First-principles data

Compound  Space group  Method  E_f [eV atom⁻¹]
AcCoO3  Imma  r2SCAN+U  -2.5
Sc8ThN9  I4/mmm  PBEsol  -2.0